* α-Al2O3 (R-3c), interstitial Ag, in its lowest form at each charge: r2SCAN (remark: the same atoms are lower as another defect; not checked against measurements) ε(+3/+2) − E<sub>v</sub> 0.47 eV, pressure coefficient of ε(+3/+2) − E<sub>V</sub> -11 meV/GPa, ∂(E<sub>CBM</sub> − ε(+3/+2))/∂P 61 meV/GPa
* single interstitial Tl atom in a-Al<sub>2</sub>O<sub>3</sub>, cell average, taking the minimum-energy configuration from each cell: r2SCAN+rVV10 on r2SCAN geometries (remark: not checked against measurements; a learned potential made the glass) ε(+3/+1) − E<sub>v</sub> 0.15 eV
* an adatom of F on the Se face on free-standing monolayer WSSe (Janus 2H): rev-vdW-DF2 (remark: a carrier spreads over the cell; its spin or shape changed in this method; such values missed their lab check) ε(+1/0) − E<sub>v</sub> -0.36 eV, E<sub>c</sub> − ε(+1/0) 2.11 eV, ε(+1/0) vs. vacuum -6.00 eV, ε(0/-1) − E<sub>v</sub> 0.46 eV, E<sub>c</sub> − ε(0/-1) 1.28 eV, ε(0/-1) vs. vacuum -5.18 eV
* Si2CN4 (Aea2), Ta on Si's site: G₀W₀@r2SCAN + r2SCAN relaxation energies (remark: spin-orbit coupling matters here, and is left out; less sure for a partly filled d or f shell; the host's gap may be too narrow; not converged with the cell's size; not checked against measurements) ε(+1/0) − E<sub>v</sub> 3.77 eV, ε(0/-1) − E<sub>v</sub> 4.67 eV
* tetragonal Al1 In1 P2 (P-4m2), substitutional Cu on the In site: r2SCAN with HSE06 band edges + a polaron self-interaction correction (remark: less sure for a partly filled d or f shell; this method missed its lab check) ε(-1/-2) − E<sub>v</sub> 1.23 eV, E<sub>c</sub> − ε(-1/-2) 1.04 eV
* zinc-blende CdS (F-43m), interstitial Ni: HSE06 (remark: a lower state may be missing; less sure for a partly filled d or f shell; this method missed its lab check) ε(+2/+1) − E<sub>v</sub> 0.76 eV, E<sub>c</sub> − ε(+2/+1) 1.35 eV
* Pb substitutional at the Te site of freestanding single-layer 2H-MoTe<sub>2</sub>: r2SCAN+rVV10 (remark: such values missed their lab check) ε(-1/-2) − E<sub>v</sub> 1.51 eV, E<sub>c</sub> − ε(-1/-2) -0.33 eV, ε(-1/-2) vs. vacuum -3.57 eV
* rhombohedral BaTiO<sub>3</sub> (R3m), substitutional Cd on the Ti site: r2SCAN with HSE06 band edges (remark: the host's gap is unsure; the carriers probably lie mostly on the host's atoms) ε(0/-2) − E<sub>v</sub> 0.72 eV, E<sub>c</sub> − ε(0/-2) 3.24 eV
* cubic Al8 As7 Sb1 (F-43m), substitutional Ge on the As site, ordered alloy, 24g, Al×4 at 2.47 Å on average: HSE06 (remark: may be too deep; not checked against measurements) ε(0/-1) − E<sub>v</sub> 0.42 eV, E<sub>c</sub> − ε(0/-1) 1.24 eV
* BN (F-43m), C on N's site next to Si on B's site, in its lowest form at each charge: DD-r2SCAN (remark: not checked against measurements) ε(+1/0) − E<sub>v</sub> 0.33 eV, pressure coefficient of ε(+1/0) − E<sub>V</sub> 1 meV/GPa, ∂(E<sub>CBM</sub> − ε(+1/0))/∂P 3 meV/GPa
* MgZnO2 (Pmc21), P on O's site, an ordered alloy, on the 2a site with 2 Mg + 2 Zn neighbours at a mean 1.98 Å: r2SCAN with HSE06 band edges (remark: a charge may not be stable; an unsure finite-size correction; the host's gap may be too narrow; this method missed its lab check) ε(+7/+5) − E<sub>v</sub> 0.03 eV, E<sub>c</sub> − ε(+7/+5) 3.84 eV
* zinc-blende ZnS (F-43m), substitutional Li on the Zn site: DD-RSH-CAM (remark: a lower state may be missing; this method missed its lab check) ε(+1/-1) − E<sub>v</sub> 0.55 eV, E<sub>c</sub> − ε(+1/-1) 3.54 eV
* paraguanajuatite (Bi<sub>2</sub>Se<sub>3</sub>), interstitial H atom: DD-RSH-CAM + a hydrogenic model with r2SCAN's band mass (remark: a lower state may be missing; spin-orbit coupling matters here, and is left out; this method missed its lab check) ε(+1/0) − E<sub>v</sub> 0.75 eV, E<sub>c</sub> − ε(+1/0) 0.00 eV
* luzonite Ga<sub>3</sub>AlAs<sub>4</sub>, substitutional Ca on the Ga site, ordered alloy: DD-RSH-CAM (remark: this method missed its lab check) ε(0/-1) − E<sub>v</sub> 0.26 eV, E<sub>c</sub> − ε(0/-1) 1.63 eV
* Pb2ZrTiO6 (R3m), W on Pb's site, on the 3a site with 9 O neighbours at a mean 2.77 Å: HSE06 (remark: spin-orbit coupling matters here, and is left out; less sure for a partly filled d or f shell; a charge may not be stable; the host's gap is unsure) ε(-3/-4) − E<sub>v</sub> 3.64 eV, E<sub>c</sub> − ε(-3/-4) 0.28 eV
* an extra Rh atom in densified amorphous SiO2, mean over cells' lowest sites: r2SCAN (remark: not checked against measurements; the glass is a bond-switching model) ε(+2/+1) − E<sub>v</sub> 1.11 eV, ε(+1/0) − E<sub>v</sub> 3.51 eV, ε(0/-1) − E<sub>v</sub> 4.58 eV
* interstitial O in amorphous InGaZnO4 (cooled at 270 K/ps), at a site where it rests at charge 0 as a peroxide ion, with O bonded to Ga at 1.98 Å, Ga at 2.12 Å, and O bonded to In at 2.09 Å, In at 2.22 Å: r2SCAN (remark: a learned potential made the glass; not checked against measurements, and a related check on crystals missed; one site in one model; includes a lasting rearrangement of the glass) ε(0/-2) − E<sub>v</sub> 0.10 eV
* alpha-BeO, substitutional Ta on the Be site: r2SCAN with HSE06 band edges (remark: spin-orbit coupling matters here, and is left out; less sure for a partly filled d or f shell; an unsure finite-size correction; a charge may not be stable; the host's gap may be too narrow) ε(-2/-3) − E<sub>v</sub> 8.13 eV, E<sub>c</sub> − ε(-2/-3) 1.43 eV
* cubic Mg1 Se8 Zn7 (F-43m), interstitial B atom, ordered alloy: G₀W₀@r2SCAN + r2SCAN relaxation energies (remark: a lower state may be missing; the host's gap may be too narrow; not converged with the cell's size; not checked against measurements) ε(0/-1) − E<sub>v</sub> 2.54 eV
* C (Fd-3m), Mo on C's site, in its lowest form at each charge: DD-r2SCAN ε(+1/0) − E<sub>v</sub> 0.79 eV, pressure coefficient of ε(+1/0) − E<sub>V</sub> 1 meV/GPa, ∂(E<sub>CBM</sub> − ε(+1/0))/∂P 4 meV/GPa
* O1 Zn1, substitutional P on the O site, total magnetic moment 1 μB for q = +2 and 0 μB for q = +1: HISS (remark: one charge is never the lowest (negative U); this method missed its lab check) ε(+2/+1) − E<sub>v</sub> 1.67 eV, E<sub>c</sub> − ε(+2/+1) 1.79 eV
* cubic Al3 As4 In1 (P-43m), substitutional Ba on the In site, ordered alloy: r2SCAN with HSE06 band edges + a polaron self-interaction correction (remark: may be too deep; a charge may not be stable; this method missed its lab check) ε(0/-1) − E<sub>v</sub> 0.99 eV, E<sub>c</sub> − ε(0/-1) 1.16 eV
* rhombohedral YOF, substitutional Ba on the Y site: r2SCAN with HSE06 band edges + a polaron self-interaction correction (remark: a charge may not be stable; the host's gap may be too narrow; the carriers probably lie mostly on the host's atoms; this method missed its lab check) ε(0/-1) − E<sub>v</sub> 1.51 eV, E<sub>c</sub> − ε(0/-1) 5.12 eV
* cubic Al3 Ga1 P4 (P-43m), substitutional Pd on the Al site, ordered alloy: r2SCAN with HSE06 band edges (remark: less sure for a partly filled d or f shell; a charge may not be stable) ε(+2/+1) − E<sub>v</sub> 0.12 eV, E<sub>c</sub> − ε(+2/+1) 2.19 eV
* stibnite (Sb<sub>2</sub>S<sub>3</sub>), interstitial W atom: HSE06 (remark: a lower state may be missing; spin-orbit coupling matters here, and is left out; less sure for a partly filled d or f shell; an unsure finite-size correction; this method missed its lab check) ε(+6/+5) − E<sub>v</sub> 0.55 eV, E<sub>c</sub> − ε(+6/+5) 1.29 eV
* cubic Cd1 Mg3 Te4 (P-43m), substitutional As on the Cd site, ordered alloy: HSE06 (remark: spin-orbit coupling matters here, and is left out; the host's gap may be too narrow) ε(+1/0) − E<sub>v</sub> 1.61 eV, E<sub>c</sub> − ε(+1/0) 1.14 eV, ε(0/-1) − E<sub>v</sub> 1.98 eV, E<sub>c</sub> − ε(0/-1) 0.77 eV
* zeta-Nb<sub>2</sub>O<sub>5</sub>, substitutional Sr on the Nb site: HSE06 (remark: a charge may not be stable; the host's gap is unsure) ε(+1/0) − E<sub>v</sub> 1.59 eV, E<sub>c</sub> − ε(+1/0) 2.49 eV, ε(0/-1) − E<sub>v</sub> 1.71 eV, E<sub>c</sub> − ε(0/-1) 2.37 eV
* tetragonal SrTiO<sub>3</sub>, substitutional Pt on the Ti site, total magnetic moment 0 μB for q = 0 and 1 μB for q = -1: HSE06 (remark: depends on the cell's size; may include a distortion of the host itself) ε(0/-1) − E<sub>v</sub> 3.27 eV, E<sub>c</sub> − ε(0/-1) 0.08 eV
* alpha-quartz SiO<sub>2</sub> (P3<sub>2</sub>21), substitutional As on the Si site complexed with substitutional Al on the Si site, total magnetic moment 1 μB for q = +1 and 0 μB for q = 0: HSE06 ε(+1/0) − E<sub>v</sub> 0.45 eV, E<sub>c</sub> − ε(+1/0) 7.38 eV
* diamond cubic Si (Fd-3m), S on Si's site next to Te on Si's site, net spin 1 μB at charge +1 and 0 μB at charge 0: DD-r2SCAN (remark: depends on the cell's size) ε(+1/0) − E<sub>v</sub> 1.02 eV, E<sub>c</sub> − ε(+1/0) 0.13 eV
* ceria (CeO2) (Fm-3m), interstitial Pd: G₀W₀@r2SCAN + r2SCAN relaxation energies (remark: a lower state may be missing; less sure for a partly filled d or f shell; r2SCAN misplaces the host's 4f levels; an unsure finite-size correction; a charge may not be stable; the host's gap may be too narrow; not converged with the cell's size; not checked against measurements) ε(+4/+3) − E<sub>v</sub> 1.03 eV
* vacancy of In beside an adatom of H in free-standing monolayer InSe: r2SCAN+rVV10 with spin–orbit coupling (remark: a lower state was found; such values missed their lab check) ε(+2/0) − E<sub>v</sub> -0.10 eV, E<sub>c</sub> − ε(+2/0) 2.15 eV, ε(+2/0) vs. vacuum -6.34 eV